GGA-PBEsol run on Ag3CuNi2Sn2 (Amm2, orthorhombic), neutral nickel on the copper site, 32-atom supercell, referenced to the pure elements finished: ΔEf = -0.1 eV
GGA-PBE run on HfZrN2 (P-6m2, hexagonal), neutral vacancy on the zirconium sublattice, 36-atom supercell, referenced to the pure elements finished: ΔEf = 3.7 eV
r²SCAN run on Hf2Ti5N7 (P-1, triclinic), neutral vacancy on the nitrogen sublattice (site 4 of 4), 28-atom supercell, referenced to the pure elements finished: ΔEf = 3.3 eV
PET-OMAD-S (machine-learned potential) run on alpha-Ta2C (P-3m1), neutral C interstitial, under -1.5% of biaxial strain in the (0001) plane, 27-atom cell, C-rich finished: ΔEf = -0.5 eV